Relaxed structures from a DFT study of Bi on P's site at the In core of the 90° Shockley partial in InP (F-43m)

They can include metastable forms and reference structures, such as a clean host or a free molecule. Learned potentials proposed many of the starting structures, and made any amorphous part.

The defect in the dipole's cell (BiIn288P287, charge -2), relaxed in r2SCAN:
576
Lattice="20.4103 -20.5032 0.021 22.9027 20.5032 -0.0398 0 0 16.707" pbc="T T T"
P 16.279 -14.103 0.028
In 18.693 -13.248 0.02
P 11.422 -10.695 0.028
P 18.67 -10.683 0.018
In 13.838 -9.804 0.019
In 21.084 -9.832 0.011
P 21.127 -7.271 0.016
P 28.253 -7.317 0
In 30.65 -6.495 0.011
In 8.943 -6.388 0.018
In 16.311 -6.368 0.038
In 23.537 -6.409 0.006
P 23.683 -3.849 0.001
In 18.894 -2.972 0.037
In 21.71 0.436 0.025
P 36.868 2.927 0.019
P 22.069 2.982 0.006
P 15.02 3.109 0.001
In 24.494 3.849 -0.009
In 39.271 3.829 0.001
In 17.395 3.91 0.022
P 31.894 6.34 0.033
P 24.603 6.407 -0.004
P 17.444 6.452 0.016
In 27.028 7.245 -0.001
In 34.324 7.218 0.017
In 19.834 7.292 0.003
P 12.648 9.804 -0.017
P 19.83 9.842 0.008
P 27.051 9.808 -0.004
In 15.038 10.662 0.032
In 22.226 10.691 -0.006
In 29.473 10.661 0.011
P 22.16 13.244 -0.008
P 29.432 13.225 -0.014
In 17.35 14.11 0.019
In 24.561 14.088 -0.02
P 24.423 16.641 -0.036
In 19.586 17.525 -0.004
P 37.625 -3.85 0.057
P 16.436 -3.803 0.072
In 32.998 -3.063 0.146
P 19.277 -0.431 0.098
In 37.201 0.341 0.076
In 31.9 3.754 0.091
P 14.983 13.202 0.078
In 14.582 0.604 0.271
P 33.656 -0.706 0.525
In 11.99 0.686 1.207
P 11.476 3.113 1.944
P 12.686 -3.699 2.001
P 7.015 -0.478 1.999
P 29.983 -0.513 2.008
In 4.628 0.407 2.017
In 25.409 0.427 1.975
In 6.778 3.854 2.019
In 9.08 7.263 2.045
P 22.875 20.06 2.043
P 17.623 -17.516 2.119
In 20.025 -16.661 2.106
P 19.916 -14.101 2.103
P 27.098 -14.097 2.068
In 15.025 -13.283 2.119
In 22.319 -13.252 2.094
P 15.034 -10.696 2.109
P 22.281 -10.694 2.097
P 29.455 -10.696 2.081
In 31.861 -9.879 2.085
In 10.215 -9.799 2.115
In 17.457 -9.829 2.108
In 24.68 -9.834 2.093
P 17.51 -7.26 2.118
P 24.704 -7.281 2.095
P 31.848 -7.349 2.081
P 10.217 -7.216 2.102
In 19.936 -6.408 2.106
In 27.104 -6.434 2.086
In 12.65 -6.288 2.054
P 5.159 -3.872 2.091
P 27.193 -3.881 2.077
P 20.09 -3.849 2.114
In 7.577 -2.998 2.095
In 22.517 -2.976 2.087
In 29.59 -3.045 2.069
In 15.21 -2.875 2.144
P 22.959 -0.439 2.06
In 40.866 0.429 2.063
P 4.397 2.968 2.055
P 18.496 2.98 2.118
P 25.722 2.977 2.058
In 35.582 3.651 2.136
In 20.895 3.847 2.098
In 28.187 3.791 2.053
In 13.842 3.981 2.069
P 35.518 6.279 2.096
P 21.001 6.407 2.092
P 28.251 6.364 2.075
P 13.859 6.51 2.087
In 30.69 7.204 2.127
In 16.262 7.298 2.106
In 23.403 7.266 2.084
P 16.246 9.838 2.113
P 23.422 9.825 2.084
P 30.703 9.788 2.096
In 18.632 10.7 2.096
In 25.832 10.67 2.08
P 18.567 13.246 2.094
P 25.774 13.228 2.072
In 20.955 14.103 2.083
In 28.187 14.076 2.07
P 20.821 16.65 2.069
In 23.205 17.51 2.056
In 34.214 -6.435 2.199
In 36.478 -2.877 2.152
P 36.033 -0.396 2.185
In 18.116 0.43 2.216
P 33.06 2.832 2.211
P 34.145 -3.909 2.278
P 15.674 -0.354 2.392
In 32.395 0.313 2.427
Bi 10.816 -0.321 3.652
In 28.817 0.417 4.035
P 30.644 -4.065 4.133
In 11.345 -3.054 4.122
P 26.427 -0.446 4.136
In 37.415 0.414 4.083
In 8.133 0.491 4.053
P 7.942 3.036 4.12
In 24.515 3.841 4.149
In 10.341 3.862 4.096
P 10.277 6.425 4.123
P 21.237 -17.524 4.193
In 23.635 -16.672 4.175
P 16.299 -14.086 4.201
P 23.517 -14.115 4.179
In 25.912 -13.262 4.164
In 18.71 -13.238 4.191
P 11.418 -10.699 4.203
P 18.68 -10.678 4.191
P 25.86 -10.71 4.175
In 28.257 -9.875 4.168
In 13.826 -9.777 4.184
In 21.091 -9.829 4.185
P 21.131 -7.271 4.191
P 28.246 -7.336 4.171
P 13.851 -7.189 4.162
In 30.658 -6.58 4.17
In 8.931 -6.414 4.193
In 16.302 -6.372 4.2
In 23.536 -6.405 4.18
P 8.868 -3.863 4.176
P 23.669 -3.85 4.18
P 37.695 -3.863 4.19
P 16.43 -3.81 4.209
In 3.921 -3.006 4.179
In 18.896 -2.971 4.199
In 26.077 -2.99 4.163
P 3.557 -0.457 4.156
P 19.381 -0.444 4.237
P 39.835 -0.433 4.213
In 1.147 0.425 4.167
In 21.802 0.434 4.164
P 29.368 2.934 4.173
P 22.095 2.985 4.174
P 36.915 2.964 4.222
P 14.973 3.105 4.181
In 17.364 3.893 4.204
In 39.31 3.855 4.172
P 31.891 6.31 4.234
P 17.439 6.444 4.195
P 24.61 6.401 4.164
In 27.031 7.241 4.157
In 34.319 7.211 4.173
In 12.654 7.31 4.168
In 19.83 7.288 4.181
P 12.64 9.846 4.171
P 19.831 9.839 4.18
P 27.046 9.804 4.165
In 15.045 10.66 4.202
In 22.227 10.691 4.175
In 29.467 10.651 4.175
P 15.014 13.196 4.233
P 22.164 13.244 4.172
P 29.419 13.212 4.159
In 17.383 14.1 4.189
In 24.564 14.09 4.164
P 24.423 16.644 4.152
In 19.651 17.523 4.176
In 31.887 3.711 4.293
In 32.947 -3.103 4.384
In 14.581 0.597 4.598
P 32.284 -0.618 5.017
P 30.217 -0.632 5.904
In 12.091 0.624 6.03
P 12.724 -3.699 6.234
In 29.604 -3.116 6.206
P 36.243 -0.46 6.181
P 7.137 -0.449 6.2
In 4.727 0.414 6.239
In 25.335 0.459 6.238
P 4.422 2.971 6.239
P 11.498 3.122 6.216
In 28.143 3.849 6.227
In 6.798 3.866 6.229
In 9.095 7.268 6.213
In 28.2 14.085 6.248
P 17.639 -17.503 6.308
In 20.045 -16.651 6.289
P 19.92 -14.092 6.282
P 27.11 -14.085 6.255
In 15.075 -13.225 6.284
In 22.326 -13.247 6.269
P 15.051 -10.654 6.27
P 22.284 -10.688 6.274
P 29.461 -10.687 6.256
In 31.86 -9.855 6.286
In 10.22 -9.794 6.293
In 17.475 -9.814 6.279
In 24.683 -9.828 6.258
P 17.519 -7.254 6.279
P 24.708 -7.275 6.267
P 31.849 -7.319 6.285
P 10.226 -7.209 6.28
In 34.241 -6.485 6.343
In 19.942 -6.404 6.278
In 27.112 -6.443 6.259
In 12.662 -6.291 6.265
P 5.176 -3.86 6.27
P 27.201 -3.891 6.252
P 20.091 -3.849 6.28
In 7.594 -2.989 6.253
In 22.513 -2.973 6.268
In 36.528 -3.006 6.276
In 15.267 -2.907 6.313
P 22.933 -0.435 6.27
In 40.966 0.458 6.278
P 18.526 2.983 6.282
P 25.697 3.001 6.252
In 35.679 3.839 6.297
In 20.919 3.855 6.265
In 13.857 4.018 6.265
P 21.014 6.416 6.267
P 28.238 6.408 6.258
P 35.563 6.405 6.276
P 13.866 6.54 6.261
In 30.679 7.236 6.293
In 16.272 7.313 6.282
In 23.417 7.27 6.255
P 23.43 9.83 6.262
P 30.701 9.813 6.27
P 16.253 9.852 6.291
In 18.646 10.693 6.271
In 25.842 10.674 6.257
P 18.589 13.236 6.269
P 25.787 13.234 6.254
In 20.975 14.101 6.27
P 20.85 16.649 6.266
In 23.234 17.516 6.257
P 22.963 20.071 6.258
P 34.197 -3.946 6.418
In 18.272 0.421 6.363
P 33.254 2.922 6.402
P 15.877 -0.417 6.536
In 33.912 0.431 6.713
P 10.74 -0.406 8.008
In 29.119 0.43 8.115
P 26.624 -0.431 8.24
In 25.915 -13.208 8.328
P 25.881 -10.658 8.345
In 28.284 -9.818 8.339
P 28.302 -7.265 8.349
P 13.882 -7.229 8.334
P 30.784 -3.862 8.336
In 26.094 -2.957 8.325
In 11.308 -2.902 8.26
P 39.776 -0.443 8.34
In 8.338 0.447 8.259
In 37.372 0.394 8.259
P 7.979 3.001 8.303
P 29.403 2.971 8.288
P 15.029 3.125 8.338
In 10.338 3.924 8.309
In 24.511 3.872 8.342
P 10.275 6.466 8.314
In 27.034 7.266 8.35
P 12.652 9.829 8.347
P 29.447 13.249 8.34
P 24.461 16.655 8.347
P 21.257 -17.517 8.374
In 23.651 -16.66 8.351
P 16.287 -14.087 8.381
P 23.531 -14.1 8.353
In 18.705 -13.237 8.372
P 11.418 -10.678 8.391
P 18.674 -10.674 8.372
In 13.839 -9.801 8.363
In 21.089 -9.823 8.363
P 21.129 -7.262 8.37
In 8.961 -6.368 8.366
In 16.323 -6.398 8.376
In 23.54 -6.399 8.356
In 30.704 -6.422 8.362
P 37.69 -3.906 8.37
P 8.879 -3.806 8.355
P 16.47 -3.846 8.377
P 23.684 -3.838 8.353
In 3.966 -2.992 8.377
In 18.917 -2.981 8.375
P 19.442 -0.461 8.424
P 3.637 -0.441 8.374
In 1.214 0.436 8.385
In 21.819 0.452 8.371
P 36.899 2.939 8.384
P 22.096 3.002 8.361
In 31.893 3.762 8.424
In 17.403 3.913 8.364
In 39.307 3.853 8.358
P 31.891 6.347 8.383
P 24.612 6.428 8.352
P 17.46 6.459 8.364
In 34.314 7.24 8.362
In 12.668 7.298 8.356
In 19.848 7.302 8.359
P 27.058 9.829 8.351
P 19.842 9.852 8.364
In 15.049 10.66 8.383
In 22.241 10.698 8.357
In 29.48 10.682 8.356
P 15.005 13.201 8.421
P 22.182 13.252 8.361
In 17.392 14.057 8.359
In 24.586 14.1 8.351
In 19.64 17.504 8.351
In 33.196 -3.075 8.582
In 14.627 0.592 8.564
P 33.941 -0.609 9.193
In 12.136 0.574 9.882
P 35.968 -0.609 10.16
P 12.763 -3.725 10.298
P 29.988 -0.494 10.29
In 25.407 0.444 10.343
P 27.095 -14.055 10.409
In 22.327 -13.244 10.441
P 22.285 -10.685 10.447
P 29.448 -10.668 10.431
In 31.858 -9.881 10.448
In 24.685 -9.826 10.438
P 31.838 -7.353 10.438
P 24.711 -7.27 10.442
In 27.111 -6.419 10.429
In 12.675 -6.302 10.397
P 27.208 -3.863 10.414
In 22.511 -2.969 10.439
In 29.609 -3.037 10.41
In 15.284 -2.914 10.446
P 22.973 -0.434 10.446
In 4.853 0.429 10.444
In 40.87 0.447 10.442
P 4.418 2.972 10.416
P 11.463 3.024 10.383
P 25.723 2.992 10.415
In 28.181 3.816 10.407
In 6.773 3.903 10.365
In 13.821 3.943 10.41
P 35.51 6.309 10.44
P 28.252 6.388 10.429
P 13.857 6.478 10.445
In 9.072 7.299 10.386
In 23.418 7.285 10.446
P 23.442 9.844 10.448
P 30.708 9.822 10.446
In 25.854 10.697 10.443
P 25.818 13.259 10.441
In 20.963 14.096 10.448
In 28.235 14.125 10.437
P 20.83 16.65 10.447
In 23.217 17.514 10.426
P 22.876 20.064 10.392
P 17.645 -17.503 10.475
In 20.052 -16.649 10.461
P 19.921 -14.091 10.456
In 15.028 -13.271 10.468
P 15.032 -10.686 10.46
In 10.217 -9.766 10.478
In 17.459 -9.827 10.464
P 17.508 -7.259 10.477
P 10.232 -7.178 10.459
In 19.934 -6.406 10.463
P 5.242 -3.816 10.469
P 20.084 -3.846 10.473
In 36.506 -3.117 10.473
In 7.667 -2.911 10.475
P 7.315 -0.364 10.462
P 15.938 -0.431 10.538
In 18.308 0.437 10.501
P 18.526 2.995 10.458
In 35.549 3.704 10.451
In 20.918 3.867 10.452
P 21.015 6.426 10.452
In 30.685 7.238 10.47
In 16.26 7.276 10.451
P 16.248 9.819 10.464
In 18.635 10.685 10.456
P 18.574 13.235 10.465
In 34.223 -6.533 10.558
P 33.029 2.877 10.57
P 34.159 -4.005 10.704
In 32.309 0.4 10.882
P 12.392 -0.456 12.232
P 39.557 -0.436 12.439
In 28.815 0.418 12.358
P 21.241 -17.522 12.548
In 23.639 -16.667 12.528
P 23.511 -14.113 12.53
In 25.903 -13.257 12.517
In 18.695 -13.248 12.544
P 18.67 -10.683 12.55
P 25.848 -10.706 12.526
In 28.24 -9.865 12.519
In 13.833 -9.772 12.542
In 21.085 -9.833 12.538
P 21.124 -7.273 12.548
P 28.231 -7.33 12.521
P 13.856 -7.186 12.522
In 30.646 -6.596 12.53
In 23.531 -6.409 12.532
P 30.618 -4.081 12.477
P 23.658 -3.852 12.53
P 9.071 -3.636 12.543
In 3.938 -2.99 12.538
In 26.065 -2.99 12.5
In 11.652 -2.906 12.462
P 3.555 -0.446 12.465
P 26.426 -0.444 12.49
In 1.139 0.427 12.508
In 37.066 0.409 12.462
P 29.358 2.938 12.518
P 14.945 2.984 12.498
P 22.1 2.99 12.533
P 36.854 2.965 12.524
P 7.891 3.121 12.473
In 17.332 3.844 12.539
In 39.287 3.833 12.509
In 24.522 3.851 12.512
In 10.285 3.951 12.459
P 17.416 6.403 12.544
P 24.627 6.415 12.523
P 10.266 6.49 12.47
In 34.315 7.227 12.532
In 12.666 7.291 12.529
In 19.81 7.269 12.539
In 27.049 7.269 12.52
P 12.643 9.826 12.526
P 19.822 9.826 12.545
P 27.085 9.841 12.523
In 22.221 10.686 12.535
In 29.508 10.722 12.531
P 22.166 13.242 12.537
P 29.512 13.306 12.518
In 24.57 14.095 12.523
P 24.436 16.65 12.515
In 19.604 17.527 12.52
P 16.277 -14.104 12.55
P 11.422 -10.684 12.556
In 16.304 -6.362 12.562
In 9.032 -6.244 12.551
P 37.659 -3.875 12.599
P 16.425 -3.797 12.58
In 18.893 -2.96 12.559
P 19.372 -0.431 12.635
In 14.761 0.416 12.616
In 21.803 0.438 12.553
In 8.377 0.6 12.609
In 31.852 3.779 12.647
P 31.879 6.359 12.579
In 15.052 10.621 12.56
P 15.016 13.151 12.601
In 17.372 14.078 12.557
In 32.916 -3.141 12.772
P 32.202 -0.654 13.289
In 10.832 0.597 13.895
P 30.167 -0.67 14.227
In 29.549 -3.157 14.55
P 6.992 -0.43 14.528
P 11.44 3.03 14.518
P 22.802 20.066 14.523
P 17.597 -17.517 14.642
In 20.011 -16.668 14.629
P 19.901 -14.108 14.633
P 27.085 -14.074 14.619
In 22.308 -13.26 14.62
In 15.07 -13.231 14.644
P 15.05 -10.657 14.628
P 22.27 -10.701 14.627
P 29.44 -10.675 14.607
In 31.85 -9.88 14.635
In 10.221 -9.784 14.646
In 17.471 -9.805 14.639
In 24.67 -9.847 14.617
P 31.826 -7.35 14.638
P 24.689 -7.294 14.621
P 10.229 -7.194 14.637
P 17.51 -7.239 14.648
In 27.09 -6.463 14.616
In 19.938 -6.398 14.638
In 12.666 -6.308 14.637
P 5.201 -3.854 14.614
P 27.151 -3.913 14.594
P 20.078 -3.84 14.648
In 22.508 -2.977 14.628
In 7.609 -2.92 14.597
P 36.058 -0.449 14.598
In 4.624 0.416 14.594
In 25.34 0.446 14.615
In 40.759 0.424 14.555
P 4.389 2.975 14.603
P 18.496 2.983 14.633
P 25.695 2.991 14.611
In 20.902 3.844 14.617
In 28.145 3.832 14.594
In 6.76 3.881 14.592
In 13.828 3.86 14.595
P 13.842 6.415 14.604
P 21.004 6.406 14.621
P 28.242 6.397 14.614
P 35.56 6.391 14.62
In 9.061 7.291 14.559
In 16.235 7.258 14.634
In 23.411 7.264 14.61
P 23.433 9.824 14.616
P 30.703 9.825 14.626
In 18.62 10.682 14.632
In 25.846 10.673 14.61
P 18.559 13.233 14.646
P 25.798 13.233 14.605
In 20.943 14.105 14.617
In 28.213 14.094 14.597
P 20.802 16.659 14.612
In 23.189 17.519 14.591
In 34.218 -6.524 14.697
P 12.736 -3.724 14.654
In 36.437 -2.985 14.674
In 15.239 -2.914 14.694
P 22.918 -0.436 14.66
In 18.134 0.436 14.707
P 33.201 2.967 14.718
In 35.638 3.819 14.655
In 30.676 7.248 14.66
P 16.235 9.805 14.655
P 34.142 -4.005 14.781
P 15.676 -0.38 14.846
In 33.638 0.455 15.053
P 10.521 -0.457 16.212
In 29.178 0.393 16.505
In 11.256 -2.896 16.64
P 26.655 -0.449 16.597
In 8.153 0.392 16.621
P 29.415 2.946 16.646
In 10.291 3.943 16.588
P 10.255 6.477 16.64
P 21.215 -17.525 16.716
In 23.609 -16.666 16.705
P 23.508 -14.11 16.709
In 25.896 -13.235 16.703
P 25.856 -10.688 16.709
In 28.258 -9.859 16.705
P 13.879 -7.228 16.709
P 30.649 -3.966 16.68
P 8.842 -3.831 16.701
In 3.926 -3.01 16.696
In 26.093 -2.969 16.689
P 3.456 -0.476 16.659
P 39.678 -0.433 16.687
In 1.058 0.419 16.668
P 7.952 2.972 16.65
In 12.665 7.267 16.685
